Computed values

formula; space group; system; functional; remark; result
TiPtSe4; P-3m1; -; PBE+D3(BJ); -; "c33 58.99 GPa; c44 27.16 GPa; Poisson's ratio νH in the Hill approximation 0.243"
YNi₂Pt₃; Cmmm; -; PET-OMat-S (machine-learned potential); -; "transverse elastic wave velocity in the polycrystal 2.223 km/s; ΘD (elastic) 291.7 K"
LiLaTiO4; P4/nmm; (100) surface, 9.4 Å film; PBE; -; E_vac − E_CBM 2.67 eV
LaBi₂O₄Cl; P4/mmm; neutral O self-interstitial, 32-atom supercell; r²SCAN; doubtful: the moment doesn't fit the electron count, so bands are partly filled on this k-mesh; "total spin magnetic moment of the cell 1.791 Bohr magnetons; maximum site-projected spin moment 0.584 Bohr magnetons"
Ti4Al2CN; P-3m1; (10-10) surface, 5.3 Å film; PBEsol; -; mean density of states in a window of roughly ±0.2 eV centred on EF 0.812 states/eV per atom
TaMoC2; P-6m2; (11-20) surface, 4.4 Å film; SevenNet-l3i5 (machine-learned potential); -; γ_surf 2.98 J/m^2
L11 NiCu(112̄0) surface; -; 6.2 Å slab; BLYP; -; vacuum work function 4.09 eV
Y3Pd4; R-3; neutral N interstitial, 28-atom cell; r²SCAN; -; largest displacement magnitude among host-lattice atoms 0.196 Å
zinc blende InP; F4̄3m; neutral P on the In site, 32-atom simulation cell, P-rich chemical potentials; LDA; -; ΔEf 1.87 eV
HfTiO₄(100) surface; C2/m; 10.1 Å slab; PBE; -; ionisation energy 5.93 eV
HfZrO4; P-4m2; Bi substituting for Zr, 1 in 4; PBE; -; "calculated largest energy gap near the Fermi level 3.249 eV; calculated energy separation between the highest filled and lowest empty states 0.196 eV"
alpha-BiB₃O₆; -; neutral O vacancy (site 1 of 3), 30-atom supercell; PBE; -; "average outward movement of the atoms coordinating the defect site -0.294 Å; largest displacement magnitude among host-lattice atoms 0.374 Å"